Relaxed structures from a DFT study of Ta at the Σ17 (410)[001] symmetric tilt grain boundary in fcc Cu

They can include metastable forms and reference structures, such as a clean host or a free molecule. Learned potentials proposed many of the starting structures, and made any amorphous part.

A periodic cell (Cu161Ta), relaxed in r2SCAN with the first 27 atoms held:
162
Lattice="5.3635 -7.3714 0 5.3635 7.3714 0 0 0 23.923" pbc="T T T"
Cu 3.576 -4.219 0
Cu 7.151 -4.219 0
Cu 1.788 -2.368 0
Cu 5.363 -2.368 0
Cu 8.939 -2.368 0
Cu 3.576 -0.563 0
Cu 7.151 -0.563 0
Cu 5.363 3.152 0
Cu 5.363 6.808 0
Cu 5.363 -5.794 1.153
Cu 3.576 1.577 1.153
Cu 7.151 1.577 1.153
Cu 1.788 -0.205 1.53
Cu 5.363 -0.205 1.53
Cu 8.939 -0.205 1.53
Cu 3.576 -2.046 1.851
Cu 7.151 -2.046 1.851
Cu 5.363 5.325 1.851
Cu 3.576 -2.046 22.072
Cu 7.151 -2.046 22.072
Cu 5.363 5.325 22.072
Cu 1.788 -0.205 22.393
Cu 5.363 -0.205 22.393
Cu 8.939 -0.205 22.393
Cu 5.363 -5.794 22.77
Cu 3.576 1.577 22.77
Cu 7.151 1.577 22.77
Cu 5.364 -3.66 2.193
Cu 3.575 3.71 2.192
Cu 7.152 3.71 2.194
Cu 1.787 2.007 2.732
Cu 5.364 2.009 2.734
Cu 8.941 2.006 2.732
Cu 5.364 -7.178 3.203
Cu 3.578 0.191 3.203
Cu 7.151 0.192 3.204
Cu 1.791 -1.55 3.609
Cu 5.366 -1.553 3.614
Cu 8.939 -1.55 3.609
Cu 3.579 -3.252 4.023
Cu 7.152 -3.252 4.023
Cu 5.364 4.124 4.024
Cu 5.366 -4.966 4.434
Cu 3.574 2.404 4.433
Cu 7.158 2.405 4.431
Cu 5.366 0.65 4.888
Cu 1.792 0.653 4.889
Cu 8.941 0.653 4.89
Cu 5.367 6.277 5.347
Cu 3.581 -1.099 5.351
Cu 7.155 -1.1 5.352
Cu 5.369 -2.826 5.78
Cu 3.578 4.547 5.772
Cu 7.158 4.547 5.771
Cu 3.581 -4.546 6.183
Cu 7.156 -4.546 6.183
Cu 5.369 2.818 6.169
Cu 5.368 -6.269 6.605
Cu 3.583 1.097 6.601
Cu 7.156 1.097 6.602
Cu 1.794 -0.65 7.055
Cu 5.371 -0.658 7.064
Cu 8.947 -0.65 7.057
Cu 3.588 -2.408 7.527
Cu 7.155 -2.408 7.529
Cu 5.37 4.959 7.501
Cu 5.372 -4.122 7.939
Cu 3.586 3.248 7.926
Cu 7.156 3.247 7.926
Cu 5.371 1.543 8.34
Cu 1.795 1.554 8.341
Cu 8.948 1.555 8.342
Cu 3.582 -0.196 8.741
Cu 7.162 -0.194 8.742
Cu 5.371 7.181 8.744
Cu 1.779 -2.001 9.194
Cu 8.967 -2.001 9.2
Cu 5.373 -2.025 9.261
Cu 3.559 -3.708 9.787
Cu 7.185 -3.707 9.789
Cu 5.372 3.66 9.758
Cu 5.373 -5.301 10.12
Cu 3.6 2.026 10.094
Cu 7.146 2.026 10.094
Cu 1.787 0.219 10.412
Cu 5.373 0.184 10.429
Cu 8.962 0.217 10.414
Cu 3.526 -1.548 10.797
Cu 7.216 -1.546 10.798
Cu 5.38 5.793 10.805
Cu 5.375 -6.814 11.957
Ta 5.373 -3.123 11.955
Cu 3.591 0.555 11.959
Cu 7.156 0.557 11.959
Cu 1.839 2.321 11.96
Cu 8.909 2.321 11.962
Cu 5.372 2.366 11.959
Cu 3.582 4.208 11.958
Cu 7.168 4.205 11.974
Cu 3.529 -1.547 13.124
Cu 7.217 -1.548 13.124
Cu 5.37 5.794 13.114
Cu 1.785 0.22 13.507
Cu 5.373 0.187 13.489
Cu 8.96 0.219 13.506
Cu 5.373 -5.302 13.795
Cu 3.598 2.025 13.825
Cu 7.145 2.028 13.824
Cu 3.563 -3.706 14.138
Cu 7.184 -3.708 14.137
Cu 5.368 3.66 14.16
Cu 1.777 -2.002 14.722
Cu 5.374 -2.022 14.661
Cu 8.965 -2 14.725
Cu 3.581 -0.195 15.179
Cu 7.163 -0.193 15.178
Cu 5.37 7.181 15.176
Cu 5.37 1.544 15.58
Cu 1.794 1.555 15.58
Cu 8.948 1.557 15.58
Cu 5.372 -4.121 15.98
Cu 3.585 3.247 15.994
Cu 7.154 3.247 15.993
Cu 3.586 -2.406 16.393
Cu 7.156 -2.406 16.395
Cu 5.369 4.959 16.418
Cu 5.37 -0.656 16.856
Cu 1.793 -0.649 16.864
Cu 8.947 -0.647 16.867
Cu 5.369 -6.269 17.316
Cu 3.581 1.097 17.32
Cu 7.155 1.097 17.319
Cu 3.581 -4.544 17.738
Cu 7.155 -4.544 17.739
Cu 5.369 2.819 17.751
Cu 5.367 -2.826 18.141
Cu 3.578 4.548 18.149
Cu 7.158 4.548 18.149
Cu 3.579 -1.097 18.57
Cu 7.154 -1.097 18.57
Cu 5.369 6.28 18.574
Cu 1.792 0.653 19.031
Cu 5.367 0.651 19.031
Cu 8.941 0.653 19.031
Cu 5.365 -4.966 19.489
Cu 3.575 2.405 19.488
Cu 7.157 2.406 19.49
Cu 3.578 -3.25 19.9
Cu 7.153 -3.249 19.9
Cu 5.365 4.125 19.898
Cu 5.365 -1.551 20.306
Cu 1.791 -1.549 20.312
Cu 8.94 -1.549 20.311
Cu 5.364 -7.178 20.72
Cu 3.579 0.193 20.719
Cu 7.151 0.193 20.719
Cu 1.788 2.008 21.191
Cu 5.365 2.01 21.188
Cu 8.941 2.007 21.191
Cu 5.364 -3.66 21.728
Cu 3.577 3.711 21.728
Cu 7.151 3.711 21.728

A periodic cell (Cu162Ta), relaxed in r2SCAN with the first 27 atoms held:
163
Lattice="5.3635 -7.3714 0 5.3635 7.3714 0 0 0 23.923" pbc="T T T"
Cu 3.576 -4.219 0
Cu 7.151 -4.219 0
Cu 1.788 -2.368 0
Cu 5.363 -2.368 0
Cu 8.939 -2.368 0
Cu 3.576 -0.563 0
Cu 7.151 -0.563 0
Cu 5.363 3.152 0
Cu 5.363 6.808 0
Cu 5.363 -5.794 1.153
Cu 3.576 1.577 1.153
Cu 7.151 1.577 1.153
Cu 1.788 -0.205 1.53
Cu 5.363 -0.205 1.53
Cu 8.939 -0.205 1.53
Cu 3.576 -2.046 1.851
Cu 7.151 -2.046 1.851
Cu 5.363 5.325 1.851
Cu 3.576 -2.046 22.072
Cu 7.151 -2.046 22.072
Cu 5.363 5.325 22.072
Cu 1.788 -0.205 22.393
Cu 5.363 -0.205 22.393
Cu 8.939 -0.205 22.393
Cu 5.363 -5.794 22.77
Cu 3.576 1.577 22.77
Cu 7.151 1.577 22.77
Cu 5.364 -3.66 2.182
Cu 3.575 3.71 2.182
Cu 7.152 3.71 2.183
Cu 1.786 2.007 2.72
Cu 5.364 2.006 2.729
Cu 8.943 2.007 2.719
Cu 5.365 -7.184 3.193
Cu 3.579 0.187 3.197
Cu 7.15 0.188 3.197
Cu 1.795 -1.555 3.6
Cu 5.366 -1.556 3.605
Cu 8.935 -1.554 3.6
Cu 3.586 -3.255 4.008
Cu 7.146 -3.255 4.008
Cu 5.365 4.124 4.004
Cu 5.366 -4.971 4.416
Cu 3.567 2.401 4.411
Cu 7.165 2.402 4.41
Cu 1.788 0.647 4.869
Cu 5.367 0.64 4.88
Cu 8.944 0.647 4.87
Cu 3.588 -1.108 5.342
Cu 7.149 -1.108 5.343
Cu 5.367 6.265 5.325
Cu 3.563 4.537 5.749
Cu 7.174 4.537 5.748
Cu 5.37 -2.828 5.769
Cu 5.37 2.821 6.108
Cu 3.595 -4.549 6.163
Cu 7.143 -4.549 6.163
Cu 5.368 -6.28 6.582
Cu 3.569 1.089 6.566
Cu 7.17 1.089 6.568
Cu 1.791 -0.669 7.02
Cu 8.951 -0.669 7.022
Cu 5.372 -0.666 7.072
Cu 3.603 -2.413 7.53
Cu 7.142 -2.413 7.533
Cu 5.371 4.923 7.452
Cu 5.372 -4.115 7.932
Cu 3.567 3.235 7.888
Cu 7.177 3.235 7.889
Cu 5.371 1.588 8.216
Cu 1.786 1.527 8.302
Cu 8.957 1.528 8.304
Cu 3.556 -0.21 8.712
Cu 7.19 -0.208 8.713
Cu 5.372 7.14 8.707
Cu 1.748 -2.032 9.142
Cu 9.003 -2.033 9.148
Cu 5.372 -2.004 9.334
Cu 5.374 3.624 9.739
Cu 3.589 -3.752 9.761
Cu 7.158 -3.755 9.763
Cu 5.373 -5.388 10.055
Cu 3.57 2.023 10.062
Cu 7.178 2.025 10.064
Cu 5.375 0.385 10.215
Cu 1.781 0.196 10.396
Cu 8.97 0.192 10.398
Cu 3.392 -1.623 10.781
Cu 7.349 -1.621 10.777
Cu 5.384 5.768 10.801
Cu 5.376 -6.815 11.955
Ta 5.375 -3.457 11.952
Cu 5.373 -1.076 11.963
Cu 3.619 0.526 11.958
Cu 7.129 0.527 11.96
Cu 1.918 2.248 11.96
Cu 8.832 2.248 11.962
Cu 5.373 2.33 11.958
Cu 3.643 4.143 11.956
Cu 7.108 4.141 11.977
Cu 3.394 -1.617 13.147
Cu 7.356 -1.622 13.141
Cu 5.367 5.77 13.118
Cu 1.777 0.196 13.522
Cu 8.969 0.198 13.521
Cu 5.373 0.392 13.703
Cu 5.374 -5.386 13.856
Cu 3.566 2.024 13.858
Cu 7.176 2.029 13.856
Cu 7.156 -3.753 14.16
Cu 3.591 -3.75 14.159
Cu 5.367 3.624 14.18
Cu 5.376 -1.997 14.586
Cu 1.741 -2.031 14.775
Cu 8.998 -2.029 14.78
Cu 3.553 -0.206 15.208
Cu 7.191 -0.205 15.206
Cu 5.37 7.142 15.212
Cu 1.783 1.53 15.617
Cu 8.96 1.533 15.616
Cu 5.37 1.59 15.705
Cu 5.372 -4.112 15.984
Cu 3.563 3.236 16.032
Cu 7.176 3.237 16.03
Cu 3.601 -2.41 16.388
Cu 7.141 -2.41 16.392
Cu 5.369 4.925 16.468
Cu 5.37 -0.662 16.846
Cu 1.789 -0.666 16.898
Cu 8.951 -0.664 16.901
Cu 5.369 -6.277 17.338
Cu 3.567 1.091 17.354
Cu 7.17 1.091 17.352
Cu 3.596 -4.546 17.758
Cu 7.141 -4.546 17.759
Cu 5.369 2.824 17.811
Cu 5.367 -2.827 18.152
Cu 3.562 4.541 18.171
Cu 7.174 4.541 18.171
Cu 3.586 -1.105 18.578
Cu 7.148 -1.103 18.579
Cu 5.369 6.269 18.596
Cu 5.366 0.643 19.037
Cu 1.788 0.648 19.052
Cu 8.945 0.648 19.052
Cu 5.365 -4.971 19.507
Cu 3.567 2.404 19.509
Cu 7.165 2.404 19.511
Cu 3.584 -3.253 19.914
Cu 7.146 -3.252 19.913
Cu 5.365 4.126 19.917
Cu 1.795 -1.553 20.321
Cu 5.365 -1.554 20.315
Cu 8.935 -1.552 20.321
Cu 5.364 -7.183 20.731
Cu 3.58 0.19 20.725
Cu 7.15 0.189 20.725
Cu 1.786 2.009 21.203
Cu 5.365 2.007 21.192
Cu 8.942 2.008 21.203
Cu 5.364 -3.659 21.74
Cu 3.576 3.711 21.738
Cu 7.152 3.711 21.74

A periodic cell (Cu161Ta), relaxed in r2SCAN with the first 27 atoms held:
162
Lattice="5.3635 -7.3714 0 5.3635 7.3714 0 0 0 23.923" pbc="T T T"
Cu 3.576 -4.219 0
Cu 7.151 -4.219 0
Cu 1.788 -2.368 0
Cu 5.363 -2.368 0
Cu 8.939 -2.368 0
Cu 3.576 -0.563 0
Cu 7.151 -0.563 0
Cu 5.363 3.152 0
Cu 5.363 6.808 0
Cu 5.363 -5.794 1.153
Cu 3.576 1.577 1.153
Cu 7.151 1.577 1.153
Cu 1.788 -0.205 1.53
Cu 5.363 -0.205 1.53
Cu 8.939 -0.205 1.53
Cu 3.576 -2.046 1.851
Cu 7.151 -2.046 1.851
Cu 5.363 5.325 1.851
Cu 3.576 -2.046 22.072
Cu 7.151 -2.046 22.072
Cu 5.363 5.325 22.072
Cu 1.788 -0.205 22.393
Cu 5.363 -0.205 22.393
Cu 8.939 -0.205 22.393
Cu 5.363 -5.794 22.77
Cu 3.576 1.577 22.77
Cu 7.151 1.577 22.77
Cu 5.364 -3.664 2.189
Cu 3.576 3.707 2.188
Cu 7.151 3.707 2.187
Cu 1.788 2.001 2.731
Cu 5.363 1.999 2.728
Cu 8.94 2 2.728
Cu 5.368 -7.185 3.197
Cu 3.575 0.186 3.198
Cu 7.153 0.186 3.191
Cu 1.79 -1.559 3.606
Cu 5.365 -1.56 3.602
Cu 8.943 -1.56 3.602
Cu 3.575 -3.262 4.011
Cu 7.154 -3.263 4.013
Cu 5.367 4.109 4.011
Cu 5.363 -4.979 4.427
Cu 3.581 2.391 4.428
Cu 7.154 2.389 4.422
Cu 1.791 0.64 4.885
Cu 5.365 0.634 4.878
Cu 8.945 0.634 4.88
Cu 3.581 -1.111 5.336
Cu 7.157 -1.11 5.324
Cu 5.368 6.26 5.337
Cu 5.362 -2.84 5.754
Cu 3.589 4.531 5.755
Cu 7.156 4.531 5.76
Cu 3.57 -4.568 6.165
Cu 7.157 -4.564 6.165
Cu 5.381 2.803 6.165
Cu 5.363 -6.296 6.594
Cu 3.59 1.075 6.593
Cu 7.158 1.062 6.584
Cu 1.796 -0.668 7.047
Cu 5.374 -0.674 7.05
Cu 8.946 -0.676 7.053
Cu 3.578 -2.423 7.499
Cu 7.161 -2.413 7.465
Cu 5.38 4.949 7.502
Cu 5.347 -4.143 7.891
Cu 3.609 3.229 7.891
Cu 7.159 3.222 7.918
Cu 1.798 1.513 8.311
Cu 5.396 1.514 8.324
Cu 8.923 1.513 8.323
Cu 3.592 -0.226 8.74
Cu 5.368 7.144 8.739
Cu 7.161 -0.247 8.759
Cu 1.802 -2.023 9.198
Cu 5.366 -2.035 9.198
Cu 8.956 -2.037 9.208
Cu 7.161 -3.742 9.597
Cu 3.561 -3.728 9.743
Cu 5.4 3.646 9.745
Cu 5.335 -5.357 10.046
Cu 3.622 2.021 10.05
Cu 7.161 2 10.104
Cu 1.801 0.193 10.407
Cu 5.383 0.156 10.418
Cu 8.941 0.151 10.419
Cu 7.153 -1.713 10.826
Cu 3.578 -1.596 10.811
Cu 5.396 5.778 10.808
Cu 5.36 -6.82 11.95
Ta 7.155 -4.897 11.931
Cu 7.162 0.496 11.95
Cu 3.598 0.553 11.949
Cu 5.378 2.344 11.949
Cu 8.949 2.342 11.947
Cu 7.167 4.178 11.94
Cu 5.235 -3.071 12.139
Cu 3.721 4.294 12.085
Cu 7.164 -1.626 13.131
Cu 3.49 -1.539 13.137
Cu 5.457 5.824 13.134
Cu 5.37 0.182 13.497
Cu 8.95 0.182 13.498
Cu 1.795 0.268 13.518
Cu 5.33 -5.307 13.838
Cu 7.159 2.002 13.801
Cu 3.622 2.063 13.835
Cu 3.53 -3.699 14.163
Cu 5.419 3.67 14.164
Cu 7.159 -3.701 14.27
Cu 5.339 -2.008 14.704
Cu 8.979 -2.008 14.706
Cu 1.792 -1.978 14.776
Cu 3.582 -0.178 15.189
Cu 7.158 -0.212 15.171
Cu 5.371 7.193 15.189
Cu 5.387 1.543 15.592
Cu 8.925 1.545 15.592
Cu 1.795 1.562 15.606
Cu 5.348 -4.117 16.016
Cu 7.156 3.239 15.994
Cu 3.605 3.253 16.015
Cu 3.579 -2.399 16.424
Cu 7.158 -2.389 16.432
Cu 5.373 4.974 16.426
Cu 5.368 -0.652 16.866
Cu 8.944 -0.65 16.867
Cu 1.794 -0.63 16.889
Cu 5.362 -6.267 17.331
Cu 3.587 1.103 17.334
Cu 7.156 1.086 17.336
Cu 3.57 -4.545 17.753
Cu 7.156 -4.541 17.754
Cu 5.378 2.826 17.752
Cu 5.363 -2.823 18.162
Cu 3.582 4.549 18.16
Cu 7.156 4.551 18.157
Cu 3.581 -1.093 18.587
Cu 7.154 -1.094 18.589
Cu 5.364 6.279 18.586
Cu 1.79 0.66 19.043
Cu 5.366 0.651 19.041
Cu 8.943 0.651 19.042
Cu 5.361 -4.965 19.498
Cu 3.582 2.407 19.497
Cu 7.153 2.404 19.496
Cu 7.153 -3.251 19.908
Cu 3.576 -3.25 19.909
Cu 5.366 4.123 19.908
Cu 5.366 -1.55 20.316
Cu 8.939 -1.55 20.317
Cu 1.789 -1.548 20.314
Cu 5.365 -7.177 20.726
Cu 3.575 0.195 20.726
Cu 7.153 0.195 20.73
Cu 1.788 2.01 21.195
Cu 5.366 2.008 21.195
Cu 8.939 2.008 21.196
Cu 5.363 -3.66 21.735
Cu 3.576 3.711 21.735
Cu 7.151 3.711 21.732

A periodic cell (Cu161Ta), relaxed in r2SCAN with the first 27 atoms held:
162
Lattice="5.3635 -7.3714 0 5.3635 7.3714 0 0 0 23.923" pbc="T T T"
Cu 3.576 -4.219 0
Cu 7.151 -4.219 0
Cu 1.788 -2.368 0
Cu 5.363 -2.368 0
Cu 8.939 -2.368 0
Cu 3.576 -0.563 0
Cu 7.151 -0.563 0
Cu 5.363 3.152 0
Cu 5.363 6.808 0
Cu 5.363 -5.794 1.153
Cu 3.576 1.577 1.153
Cu 7.151 1.577 1.153
Cu 1.788 -0.205 1.53
Cu 5.363 -0.205 1.53
Cu 8.939 -0.205 1.53
Cu 3.576 -2.046 1.851
Cu 7.151 -2.046 1.851
Cu 5.363 5.325 1.851
Cu 3.576 -2.046 22.072
Cu 7.151 -2.046 22.072
Cu 5.363 5.325 22.072
Cu 1.788 -0.205 22.393
Cu 5.363 -0.205 22.393
Cu 8.939 -0.205 22.393
Cu 5.363 -5.794 22.77
Cu 3.576 1.577 22.77
Cu 7.151 1.577 22.77
Cu 5.365 -3.663 2.189
Cu 3.572 3.708 2.188
Cu 7.155 3.708 2.188
Cu 1.791 2.005 2.726
Cu 5.364 2.005 2.72
Cu 8.938 2.006 2.726
Cu 5.365 -7.18 3.195
Cu 3.578 0.187 3.198
Cu 7.151 0.186 3.198
Cu 1.79 -1.554 3.605
Cu 5.365 -1.561 3.607
Cu 8.941 -1.554 3.604
Cu 3.576 -3.258 4.018
Cu 7.156 -3.258 4.017
Cu 5.365 4.106 4.001
Cu 5.366 -4.973 4.425
Cu 3.585 2.393 4.426
Cu 7.148 2.393 4.427
Cu 1.797 0.646 4.875
Cu 5.367 0.639 4.874
Cu 8.937 0.646 4.873
Cu 3.582 -1.11 5.341
Cu 7.155 -1.11 5.34
Cu 5.367 6.264 5.324
Cu 5.37 -2.844 5.77
Cu 3.597 4.534 5.752
Cu 7.138 4.536 5.751
Cu 3.561 -4.566 6.161
Cu 7.177 -4.568 6.162
Cu 5.37 2.801 6.17
Cu 5.367 -6.296 6.571
Cu 3.593 1.076 6.601
Cu 7.147 1.078 6.601
Cu 1.793 -0.638 7.039
Cu 8.946 -0.639 7.041
Cu 5.373 -0.685 7.062
Cu 3.541 -2.433 7.496
Cu 7.2 -2.435 7.499
Cu 5.37 4.972 7.482
Cu 5.37 -4.167 7.875
Cu 3.623 3.23 7.928
Cu 7.119 3.231 7.928
Cu 1.803 1.57 8.333
Cu 8.937 1.569 8.335
Cu 5.371 1.506 8.355
Cu 5.372 7.216 8.736
Cu 3.57 -0.202 8.768
Cu 7.174 -0.205 8.772
Cu 1.748 -1.975 9.172
Cu 8.999 -1.976 9.174
Ta 5.37 -2.081 9.346
Cu 3.436 -3.736 9.798
Cu 7.306 -3.738 9.795
Cu 5.372 3.67 9.781
Cu 5.373 -5.209 10.122
Cu 3.649 1.985 10.11
Cu 7.095 1.985 10.111
Cu 1.769 0.273 10.414
Cu 8.978 0.272 10.417
Cu 5.372 0.176 10.531
Cu 5.376 5.823 10.813
Cu 3.395 -1.576 10.875
Cu 7.352 -1.579 10.875
Cu 5.372 -3.117 11.919
Cu 5.374 -6.773 11.96
Cu 3.551 0.565 11.993
Cu 7.192 0.562 11.992
Cu 1.805 2.391 11.989
Cu 5.371 2.362 11.992
Cu 8.939 2.386 11.989
Cu 3.632 4.204 12.089
Cu 7.115 4.2 12.086
Cu 5.373 5.812 13.121
Cu 3.623 -1.58 13.158
Cu 7.124 -1.581 13.157
Cu 1.781 0.205 13.512
Cu 5.371 0.214 13.504
Cu 8.962 0.204 13.509
Cu 5.372 -5.329 13.841
Cu 7.162 2.048 13.836
Cu 3.58 2.05 13.835
Cu 3.591 -3.715 14.198
Cu 7.151 -3.715 14.199
Cu 5.373 3.67 14.18
Cu 1.799 -2.006 14.702
Cu 8.945 -2.008 14.701
Cu 5.372 -2.002 14.758
Cu 3.582 -0.185 15.185
Cu 7.159 -0.185 15.184
Cu 5.37 7.174 15.191
Cu 1.796 1.547 15.599
Cu 8.946 1.546 15.597
Cu 5.37 1.552 15.592
Cu 5.37 -4.123 16.012
Cu 3.585 3.252 16.005
Cu 7.157 3.252 16.005
Cu 3.575 -2.4 16.422
Cu 7.167 -2.4 16.422
Cu 5.37 4.97 16.413
Cu 1.794 -0.653 16.87
Cu 8.944 -0.653 16.869
Cu 5.369 -0.643 16.881
Cu 5.369 -6.274 17.328
Cu 3.58 1.1 17.331
Cu 7.156 1.1 17.33
Cu 3.58 -4.544 17.753
Cu 7.156 -4.544 17.755
Cu 5.369 2.825 17.755
Cu 5.366 -2.822 18.157
Cu 3.584 4.546 18.16
Cu 7.152 4.546 18.158
Cu 3.577 -1.094 18.583
Cu 7.155 -1.094 18.583
Cu 5.367 6.278 18.581
Cu 1.789 0.653 19.037
Cu 5.367 0.654 19.043
Cu 8.944 0.652 19.036
Cu 5.365 -4.966 19.498
Cu 3.577 2.405 19.497
Cu 7.155 2.404 19.495
Cu 3.577 -3.249 19.906
Cu 7.152 -3.249 19.907
Cu 5.366 4.122 19.906
Cu 8.941 -1.55 20.314
Cu 1.789 -1.549 20.314
Cu 5.364 -1.549 20.316
Cu 5.364 -7.178 20.726
Cu 3.575 0.194 20.724
Cu 7.154 0.194 20.724
Cu 1.789 2.008 21.194
Cu 5.365 2.011 21.194
Cu 8.939 2.008 21.194
Cu 5.364 -3.66 21.733
Cu 3.576 3.712 21.732
Cu 7.152 3.712 21.731

A periodic cell (Cu161Ta), relaxed in r2SCAN with the first 27 atoms held:
162
Lattice="5.3635 -7.3714 0 5.3635 7.3714 0 0 0 23.923" pbc="T T T"
Cu 3.576 -4.219 0
Cu 7.151 -4.219 0
Cu 1.788 -2.368 0
Cu 5.363 -2.368 0
Cu 8.939 -2.368 0
Cu 3.576 -0.563 0
Cu 7.151 -0.563 0
Cu 5.363 3.152 0
Cu 5.363 6.808 0
Cu 5.363 -5.794 1.153
Cu 3.576 1.577 1.153
Cu 7.151 1.577 1.153
Cu 1.788 -0.205 1.53
Cu 5.363 -0.205 1.53
Cu 8.939 -0.205 1.53
Cu 3.576 -2.046 1.851
Cu 7.151 -2.046 1.851
Cu 5.363 5.325 1.851
Cu 3.576 -2.046 22.072
Cu 7.151 -2.046 22.072
Cu 5.363 5.325 22.072
Cu 1.788 -0.205 22.393
Cu 5.363 -0.205 22.393
Cu 8.939 -0.205 22.393
Cu 5.363 -5.794 22.77
Cu 3.576 1.577 22.77
Cu 7.151 1.577 22.77
Cu 5.364 -3.661 2.192
Cu 3.575 3.709 2.192
Cu 7.152 3.709 2.19
Cu 1.789 2.005 2.732
Cu 5.359 2.005 2.727
Cu 8.946 2.005 2.727
Cu 5.366 -7.182 3.2
Cu 3.576 0.189 3.199
Cu 7.153 0.189 3.191
Cu 1.791 -1.557 3.605
Cu 5.363 -1.555 3.609
Cu 8.945 -1.556 3.608
Cu 3.577 -3.257 4.018
Cu 7.153 -3.256 4.019
Cu 5.366 4.115 4.018
Cu 5.368 -4.973 4.433
Cu 3.576 2.399 4.431
Cu 7.154 2.391 4.409
Cu 1.791 0.642 4.889
Cu 5.366 0.647 4.879
Cu 8.944 0.646 4.88
Cu 3.577 -1.109 5.341
Cu 7.156 -1.098 5.323
Cu 5.372 6.264 5.34
Cu 5.367 -2.836 5.767
Cu 3.584 4.537 5.766
Cu 7.156 4.525 5.762
Cu 3.571 -4.56 6.165
Cu 7.158 -4.56 6.178
Cu 5.378 2.81 6.164
Cu 5.366 -6.29 6.595
Cu 3.586 1.079 6.594
Cu 7.158 1.09 6.589
Cu 5.371 -0.656 7.038
Cu 8.947 -0.654 7.039
Cu 1.794 -0.688 7.052
Cu 3.576 -2.415 7.512
Cu 7.161 -2.405 7.486
Cu 5.377 4.957 7.512
Cu 5.353 -4.136 7.924
Cu 3.602 3.234 7.923
Cu 7.157 3.24 7.931
Cu 1.796 1.505 8.314
Cu 5.383 1.531 8.337
Cu 8.935 1.533 8.336
Cu 3.577 -0.208 8.745
Cu 7.16 -0.184 8.736
Cu 5.379 7.163 8.747
Cu 1.798 -2.039 9.246
Cu 5.359 -1.951 9.196
Cu 8.962 -1.954 9.198
Cu 3.624 -3.716 9.765
Ta 7.16 -3.717 9.825
Cu 5.332 3.655 9.766
Cu 5.322 -5.423 10.109
Cu 3.635 1.947 10.107
Cu 7.159 2.071 10.114
Cu 1.798 0.178 10.441
Cu 8.93 0.203 10.45
Cu 5.392 0.203 10.451
Cu 3.603 -1.584 10.819
Cu 7.16 -1.473 10.845
Cu 5.357 5.786 10.821
Cu 7.162 4.223 11.945
Cu 5.37 -6.838 11.995
Cu 5.419 -3.172 11.958
Cu 3.588 0.535 11.995
Cu 7.161 0.643 11.999
Cu 1.795 2.299 12.041
Cu 5.354 2.385 11.985
Cu 8.966 2.383 11.984
Cu 3.537 4.2 11.961
Cu 3.592 -1.602 13.131
Cu 7.16 -1.565 13.134
Cu 5.368 5.769 13.132
Cu 1.797 0.161 13.525
Cu 5.381 0.206 13.513
Cu 8.937 0.207 13.515
Cu 5.372 -5.347 13.845
Cu 3.583 2.026 13.844
Cu 7.159 2.073 13.854
Cu 3.598 -3.717 14.191
Cu 7.157 -3.711 14.176
Cu 5.355 3.654 14.192
Cu 1.796 -2.029 14.72
Cu 5.375 -2.005 14.723
Cu 8.943 -2.005 14.723
Cu 3.589 -0.204 15.18
Cu 7.158 -0.197 15.187
Cu 5.365 7.168 15.18
Cu 1.795 1.541 15.586
Cu 5.369 1.548 15.597
Cu 8.946 1.548 15.598
Cu 5.377 -4.124 16.004
Cu 3.575 3.247 16.003
Cu 7.158 3.245 16.021
Cu 3.583 -2.407 16.418
Cu 7.157 -2.406 16.416
Cu 5.37 4.964 16.417
Cu 1.794 -0.654 16.868
Cu 5.367 -0.651 16.876
Cu 8.946 -0.651 16.876
Cu 5.37 -6.279 17.328
Cu 3.578 1.092 17.328
Cu 7.156 1.093 17.329
Cu 7.155 -4.553 17.752
Cu 3.586 -4.547 17.754
Cu 5.363 2.823 17.753
Cu 5.368 -2.827 18.159
Cu 3.578 4.545 18.158
Cu 7.156 4.544 18.163
Cu 3.578 -1.101 18.584
Cu 7.155 -1.099 18.581
Cu 5.368 6.271 18.583
Cu 1.79 0.647 19.041
Cu 5.366 0.651 19.039
Cu 8.943 0.65 19.039
Cu 5.366 -4.97 19.498
Cu 3.575 2.401 19.498
Cu 7.154 2.402 19.493
Cu 3.579 -3.253 19.909
Cu 7.152 -3.253 19.905
Cu 5.363 4.118 19.908
Cu 1.788 -1.553 20.317
Cu 5.366 -1.551 20.316
Cu 8.939 -1.552 20.315
Cu 5.363 -7.18 20.724
Cu 3.576 0.191 20.724
Cu 7.153 0.191 20.725
Cu 1.788 2.007 21.195
Cu 5.365 2.007 21.194
Cu 8.939 2.006 21.194
Cu 5.364 -3.66 21.734
Cu 3.576 3.711 21.733
Cu 7.151 3.71 21.732
